Simulation summary

clean Mo(110), reaction MoO2Cl2 → MoOCl2* + O* at a full inhibitor layer of 1-hexyne (bound by BuCCH → C6H9* + ½ H2; 5.9 per nm²), at a gas pressure of 10 Pa, in a 1.54 nm² simulation cell by transition-state theory on rev-vdW-DF2//r2SCAN+rVV10 (remark: not checked against measurements; from a constrained structure, not a true saddle; the inhibitors move aside, over an unknown barrier; the top may be a constrained point on the way into the layer; with estimated vibrations) => base-10 logarithm of the per-site net rate in s⁻¹ at 250 °C, assuming no competing reactions -24.7, base-10 logarithm of the per-site net rate in s⁻¹ at 400 °C, assuming no competing reactions -19.3, base-10 logarithm of the per-site net rate in s⁻¹ at 550 °C, assuming no competing reactions -15.8
H-passivated Si(100)-2×1 surface (one H per dimer atom) relative to amorphous SiO$_2$ with 4.1 OH groups per nm², initial uptake of bis(cyclopentadienyl)dimethylhafnium with no inhibitor, precursor partial pressure 10 Pa by transition-state theory on ωB97M-V//r2SCAN+rVV10 (no better than guessing on published processes) (remark: r2SCAN+rVV10 missed its lab check on sticking probabilities; first steps on ideal surfaces, not a film's selectivity; one patch of a glass that a learned potential made; the slab has a lower form; this approach missed its lab check on selectivity) => log10 uptake selectivity (rate on H-terminated Si over rate on SiO$_2$) at 150 °C -13.3, log10 uptake selectivity (rate on H-terminated Si over rate on SiO$_2$) at 250 °C -11.7, log10 uptake selectivity (rate on H-terminated Si over rate on SiO$_2$) at 350 °C -10.2
scission of IrH(PF$_3$)* into Ir(PF$_3$)* and H* on the (011) face of IrSi terminated by Si (axes b < a < c) by optB88-vdW//rev-vdW-DF2 (remark: this method puts whole depositions too far uphill) => ΔE of reaction with adsorbates at infinite separation 0.38 eV
a Si dangling bond (backed by one Ge, one O and one Si) with added F near the interface of HfO2/SiO2 on Si0.5Ge0.5(001) strained to Si, 0.4 Å into the Si0.5Ge0.5 from interface 4, the lower (001) face of Si0.5Ge0.5 against SiO2 by DFT-HSE06 (remark: one site in one model) => M$_{tot}$ (spin) for charge state 0 0.00 μ_B, d$_{min}$ of the F atom (bond to Si, q = 0) 1.597 angstrom, IAO atomic charge of F for the defect in charge state 0 -0.54 e
gas-phase reaction Mg(OMe)2 → MgH(OMe) + HCHO by PBE0-D3(BJ) (remark: not checked against measurements) => reaction enthalpy at 298 K 196.5 kJ/mol, molar reaction entropy Δ_rS_m at 298 K and 1 bar 140 J/(mol K)
monoclinic HfO$_2$ (space group P2$_1$/c), Hf vacancy, charge +1, spin 1/2, about C1 symmetry, nucleus: O with 3 Hf at 2.10 to 2.22 Å and 1 O at 2.19 Å, with the most spin by r2SCAN on HSE06 geometries (remark: a lower, rearranged state exists; the state is in doubt; in a test radical the isotropic part was over 25% off the all-electron value) => ¹⁷O A$_{iso}$ -75.2 MHz, oxygen-17 anisotropic hyperfine constant b, defined by A∥ = a + 2b -98.6 MHz
CaRhIn (space group Pnma), r2SCAN-relaxed structure, b < a < c by DFT-PBEsol => product of bulk resistivity and electron mean free path for current along a, with constant mean free path 17.4 ×10⁻¹⁶ Ω m², ρλ along the b axis at constant λ 13.0 ×10⁻¹⁶ Ω m², c-axis ρ₀λ figure of merit in the constant-mean-free-path approximation 16.1 ×10⁻¹⁶ Ω m², ρ×λ figure of merit (constant mean free path, from the isotropic average of the conductivity tensor) 15.3 ×10⁻¹⁶ Ω m²
AlCl3 on a free-standing MoSe2 monolayer, not dissociated, surface concentration 0.66E14 cm-2 by ωB97M-V//r2SCAN+rVV10 (remark: not checked against measurements; counts from the monomer, though the vapour can be largely dimers) => E$_{ads}$ (negative for stable adsorption) -0.84 eV
CaPtIn (space group Pnma), r2SCAN-relaxed structure, b < a < c by LAK => Sharvin conductance per unit area through the (111) plane 0.506 ×10¹⁵ S/m²
adsorbate-free hexagonal La$_2$O$_3$(0001), O atom (in C2H3O2; bonded to C, and to 2 La of the surface; one of 2 alike) of reacted acetic acid (split into C2H3O2 (on La) and H (on O)), adsorbate coverage of 0.83 per nm² by r2SCAN on r2SCAN+rVV10 geometries (remark: other products may be lower; a little less sure, as it converged slowly) => final-state Bader charge of O, including the core-hole charge -0.74 e, screening electrons gained by the adsorbate with the core hole (Bader count, which overstates charge transfer) 0.16
zinc blende GaN with Be on 12.5% of the cation sites and compensating vacancies on 4.17% of the N sites, stress-free, one quasi-random Ga42Be6N46 cell by DFT-r2SCAN (remark: not checked against measurements) => energy relative to the wurtzite-type (B4) structure 37.5 meV per formula unit
ZrO$_2$:Tb (6.25 cat%) in the monoclinic P21/c phase with compensating V_O on 1.56% of sites, zero external stress, random alloy modelled by one Zr$_{30}$Tb$_2$O$_{63}$ SQS by DFT-PBEsol => ε$_r$^S (static, mean) 20.3, smallest eigenvalue of the static ε$_r$ tensor at zero strain change 17.1, intermediate principal low-frequency dielectric constant at constant strain, ionic plus electronic 20.9, highest principal static k value at fixed strain 22.8
SiH$_3$Cl* dissociation to SiH$_2$Cl* + H* over Si-precovered, Si-terminated tetragonal MoSi$_2$(112) (16.9 adatoms/nm²), surface cell area 1.24 nm² by harmonic transition-state theory on r2SCAN+rVV10//rev-vdW-DF2 (remark: the same calculation in rev-vdW-DF2 missed its lab check on clean surfaces' barriers; the surface itself rearranges; the layer rearranges into a lower form than its reference; the layer has a lower arrangement that the search missed; counts from the reactant's rearranged layer) => log10(k$_f$/s⁻¹) at 200 °C 7.8, log10(k$_f$/s⁻¹) at 300 °C 8.5, log10(k$_f$/s⁻¹) at 400 °C 9.0, lg(k$_{rev}$/s⁻¹) at 300 °C, site-normalised, unit coverages -3.3
first transition state in the aqueous cleavage of the Si-H bond of Si(OSiH3)3-H (a cluster model of silicon's native oxide) by two HF, 3 further explicit waters, etchant at 1 mol/L, its parts already together, associative path; at this point: Si-F forms and 2 H transfers by ωB97M-V/SMD//B3LYP-D4 => Wiberg bond index of the Si–H bond to the leaving group 0.84, IAO charge on the central Si atom 1.64 e, leaving-hydrogen IAO charge -0.21 e, Si-F Wiberg bond order (forming bond) 0.22
fcc Ir bicrystal with an asymmetric 52.2° Σ75 boundary (3 $\bar{4}$ 0)∥(2 $\bar{1}$1 10) and interstitial O at the boundary, number 68 of 132 candidate sites, most stable first, ranked by a machine-learned force field, solute areal density 0.9 nm⁻² by DFT-r2SCAN (remark: not checked against measurements) => binding energy relative to the solute's most stable bulk Ir site, negative when bound -0.59 eV
Ge-doped, O-deficient polar orthorhombic Pca2_1 ZrO$_2$ with Ge on 3.12% of cation sites and uncompensated vacancies on 1.56% of O sites, at zero stress, single quasirandom Zr$_{31}$GeO$_{63}$ supercell without domain walls, tensor axes: 1 long axis, 3 along P (P = 0 in fluorite) by r2SCAN+rVV10 (remark: not checked against measurements) => piezoelectric coefficient e$_{33}$ -1.70 C/m², piezoelectric coefficient e$_{31}$ -1.68 C/m², piezoelectric coefficient e$_{32}$ -1.96 C/m², piezoelectric coefficient e$_{15}$ -0.39 C/m², piezoelectric coefficient e$_{24}$ 0.71 C/m²
F⁻ production by DEA to gas-phase WOF$_2$ with WOF as the neutral fragment by CCSD(T)//ωB97X-D3(BJ) (remark: not checked against measurements) => 0 K thermochemical limit for the reaction 2.77 eV
trimethyl(pyrrolidino)silane adsorbed on bare Co(0001), coverage 0.68 per nm², reacted: split into SiC6H14N (on Co) and CH3 (on Co), 1 Si-C bond opened by rev-vdW-DF2 (remark: the same calculation in r2SCAN+rVV10 missed its lab check; other products may be lower) => E$_{ads}$ for reactive adsorption from the gas phase (negative if exothermic) -1.54 eV
bimolecular gas-phase insertion step SiH$_2$ + MoO$_2$Br$_2$ → MoO$_2$(SiH$_2$Br)Br by PBE0-D3(BJ)//ωB97X-D3(BJ) (remark: the same calculation in ωB97M-V missed its lab check on activation energies) => enthalpy change at 298 K from the separated reactants to the singlet activated complex of step 2 of 2 -179.7 kJ/mol
cubic In$_2$O$_3$, Fe in an interstitial position, +3 charge state with 5 unpaired e⁻ by DFT-r2SCAN => Fe-O bond length (3 nearest O atoms) 1.97 angstrom, spring constant along the Fe–O axis for each of the 3 nearest O atoms 4.9 eV/Å², Fe–O distance (4th to 6th nearest O atoms) 2.24 angstrom, bond-stretching force constant k between Fe and its 4th through 6th closest O atoms -1.2 eV/Å², minimum iron–indium separation r$_{min}$ 2.66 angstrom, spring constant for stretching between iron and the closest indium atom 6.7 eV/Å²
SiCl$_3$I* → SiCl$_2$I* + Cl* on the Si-terminated NiSi$_2$(111) surface by optB88-vdW//rev-vdW-DF2 (remark: the same calculation in rev-vdW-DF2 missed its lab check) => barrier height from the adsorbed reactant to the transition state 0.91 eV, energy of the activated complex relative to the reactant in the gas phase 0.29 eV
decomposition of adsorbed Al(N(CH$_3$)$_2$)I to adsorbed AlI and N(CH$_3$)$_2$ on the Al/Sc termination of Al$_3$Sc(111) by rev-vdW-DF2 (remark: this method missed its lab check) => barrier height from the adsorbed reactant to the transition state 0.71 eV
gaseous RhCp(CO)2⁺, doublet, cation of: dicarbonyl(cyclopentadienyl)rhodium by ωB97X-D3(BJ) => Hirshfeld atomic charge of Rh 0.39 e, Hirshfeld charge on the Cp ligand 0.36 e, Hirshfeld group charge per coordinated carbonyl 0.13 e, spin population (Hirshfeld) of the rhodium atom 0.58, Hirshfeld spin population on the Cp ligand 0.31, Hirshfeld spin population on each CO ligand 0.05
cassiterite (SnO$_2$), O-site H, charge state +1, free-carrier scattering neglected, defect concentration 1 × 10²⁰ cm⁻³ by r2SCAN + T-matrix and Boltzmann transport (remark: this method missed its lab check on dopants that give free carriers; the defect's scattering is probably a little low; rough, as a distortion around the defect is nearly unstable) => κ$_{lat}$ perpendicular to c at 300 K 26.8 W/m·K, lattice contribution to the thermal conductivity in the c direction at 300 K 39.9 W/m·K
amorphous Al$_2$O$_3$ with 7.2 OH per 100 Å² of surface, reaction HBpin → B(pin)* + H* (HBpin = pinacolborane), at a gas pressure of 10 Pa, in a 1.11 nm² simulation cell by transition-state theory on rev-vdW-DF2//r2SCAN+rVV10 (remark: this method missed its lab check on sticking probabilities; includes a surface proton's move; one patch of a glass that a learned potential made; the product can fall back, so it assumes a further step that takes 1 s; the product is barely a minimum; the slab has a lower form; with estimated vibrations) => base-10 logarithm of the per-site net rate in s⁻¹ at 150 °C, assuming no competing reactions -10.3, base-10 logarithm of the per-site net rate in s⁻¹ at 250 °C, assuming no competing reactions -11.2, base-10 logarithm of the per-site net rate in s⁻¹ at 350 °C, assuming no competing reactions -11.8, base-10 logarithm of the per-site net rate in s⁻¹ at 450 °C, assuming no competing reactions -12.2
gaseous MoOBr2 by PBE0-D3(BJ)//ωB97X-D3(BJ) (remark: the singlet is spin-contaminated, so the true gap may be twice this) => relative energy of the singlet (triplet taken as zero) 28.4 kJ/mol
zinc-blende AlP (space group F-43m), Ge on Al's site, charge +1 by DFT-PBEsol => Ge-P bond length (4 nearest P atoms) 2.36 angstrom, spring constant along the Ge–P axis for each of the 4 nearest P atoms 6.7 eV/Å²
wurtzite AlN (space group P63mc), interstitial C, charge +4, C3v symmetry, local vibrational mode: the 2nd highest of 2, mostly of atoms other than the defect's C by DFT-r2SCAN => harmonic vibrational wavenumber 966 cm⁻¹
Si(100)-(2×1) surface made up of H–Si–Si–OH dimers with all OH groups on one side of the row, band of the Si-O stretch of O bonded to Mo and Si (mixed with the Mo-O stretch of O bonded to Mo and Si; bend of OH bonded to Si; one mode per cell) at the reacting site after the step O-H* + MoO2Cl2 → O-MoO2Cl* + HCl, cell area 1.2 nm² by r2SCAN+rVV10 (remark: the product may have lower forms) => ω$_{harm}$ 863 cm⁻¹, harmonic frequency of the deuterated isotopologue (D replacing H) 869 cm⁻¹
gaseous Se(vinyl)2, name: divinylselenium by ωB97M-V//ωB97X-D3(BJ) => Se 4p contribution to the orbital from which the electron is removed in vertical ionisation 68 %, C 2p contribution to the orbital from which the electron is removed in vertical ionisation 30 %, root-mean-square (RMS) radius of the orbital from which the electron is removed in vertical ionization 1.9 angstrom
amorphous-phase InGaZnO$_4$, O atom (neighbours Ga at 1.86 Å (which has 4 O), In at 2.22 Å (4 O), In at 2.25 Å (6 O); 2.78 Å from the defect) at an O vacancy (charge +1; the missing O was bonded to 2 In and 2 Zn; nearest metals In at 2.1 Å, Zn at 2.4 Å, In at 2.4 Å, Zn at 2.8 Å and Zn at 3.8 Å) by LAK on r2SCAN geometries (remark: a learned potential made the glass; it may ionize in a larger cell; this form is never the stable one in HSE06) => local s spin magnetization inside the PAW sphere 0.013 electrons, atomic p spin population (PAW sphere) 0.045 electrons
gas-phase reaction MoHBr3 → MoBr2 + HBr by transition-state theory on PBE0-D3(BJ)//ωB97M-V (remark: not checked against measurements; the products need a change of spin) => log10(k∞/s⁻¹) at 200 °C -13.6, log10(k∞/s⁻¹) at 300 °C -8.7, log10(k∞/s⁻¹) at 400 °C -5.2